ordered Sr$_{1.5}$Ca$_{2.5}$NiS$_{6}$ (R32) (-2.4% biaxial strain in the (11-20) plane, other dimensions held) was studied in DFT (PBEsol), where its energy difference ΔE with respect to the unstrained lattice equals 11.05 meV per atom and its mean biaxial stress (tension positive) equals -3.614 GPa.
Within HSE06+D3, BiN$_{9}$ (R$\bar{3}$) is found to have an atomic volume of 14.6 Å^3/atom.
Within DFT (r2SCAN), Al2GeO (I-42d) is found to have a density of electronic states g(E) within roughly 0.2 eV on either side of the Fermi level of 0.057 states/eV per atom.
PtBaO₃ (Cmcm, #63) was studied in GW (G0W0 from r²SCAN), where its calculated band gap equals 2.15 eV.
AuRbF$_{6}$ (R$\bar{3}$) (+1% biaxial strain in the (0001) plane, other dimensions held) was studied in DD-RSH-CAM, where its calculated minimum direct band gap equals 8.648 eV.
Pb$_{2}$ZnFeO$_{6}$ (R3) was studied in PET-OMat-S (machine-learned potential), where its atomic volume equals 13.0 Å^3/atom.
Within LAK, SrAu2 (P6/mmm) (on the lattice of BaAu2) is found to have a calculated band gap of 0.00 eV.
Within DFT (r2SCAN), GaZr$_{4}$SiC$_{2}$ (P$\bar{6}$m2) (+2.4% biaxial strain in the (10-10) plane) is found to have an atomic volume of 17.2 Å^3/atom.
Fe$_{13}$Ge$_{3}$ (Pm$\bar{3}$m) (+1.5% uniaxial strain along [110]) was studied in CHGNet 0.3.0 (machine-learned potential), where its atomic volume equals 11.7 Å^3/atom.
Within DFT (LDA), CePt2Al3 (P6/mmm) is found to have a density of electronic states g(E) within roughly 0.2 eV on either side of the Fermi level of 0.957 states/eV per atom.
Within AM05, InGa3N2As2 (P3m1) is found to have an atomic volume of 18.2 Å^3/atom.
Within DFT (LDA), anti-CdI2-type Ti$_{2}$O is found to have a density of electronic states g(E) within roughly 0.2 eV on either side of the Fermi level of 0.358 states/eV per atom and an avg. Fermi velocity v$_{F}$ of 3.839 10⁵ m/s.